Calculated properties

Calculations on ZnBe3O3S [Pm, #6] with DFT-PBEsol yield an effective mass of electrons of 0.42 m0. Calculations on ZnAl2SiO6 [P-3m1] with PBE+D3(BJ) yield an effective mass of electrons of 0.43 m0. With PBEsol+D3, we obtain for AlIn2N3 [I-4m2, #119] an effective mass of electrons of 0.07 m0. With DFT-PBEsol, we obtain for InAlO3 [R3] an effective mass of electrons of 0.29 m0. With DFT-PBE, we obtain for TiO2 [P3121] an effective mass of electrons of 1.19 m0. Experimentally, TiO2 (anatase, I41/amd) has an electron mass of 1 m_e (smallest effective mass, slightly oxygen-deficient). Calculations on ZrSi3O8 [Fmm2, #42] with DFT-PBEsol yield an effective mass of electrons of 0.74 m0. Calculations on Zn2MgO3 [Cmc21, #36] with RPBE yield an effective mass of electrons of 0.25 m0. Calculations on Ge2SiN4 [P21/m, #11] (+3% biaxial strain in the (001) plane, other dimensions held) with DFT-PBE yield an effective mass of electrons of 0.28 m0. Calculations on TaLa3O7 [C2221, #20] with r2SCAN+rVV10 (remark: doubtful) yield an effective mass of electrons of 1.34 m0. With PBE+D3, we obtain for Al2B3N4P [Imm2, #44] (+1.12% shear strain between [001] and [100]) an effective mass of electrons of 0.52 m0. Calculations on Ti3GeO8 [P3m1, #156] (-1% biaxial strain in the (11-20) plane) with GFN1-xTB (tight binding) (remark: doubtful: the cells may differ in a second way, such as a distortion that only some of them made, so their differences needn't come from the stated change) yield an effective mass of electrons of 4.21 m0. With PW91, we obtain for Cd7S6Se [R3m, #160] (-0.5% biaxial strain in the (0001) plane) an effective mass of electrons of 0.11 m0.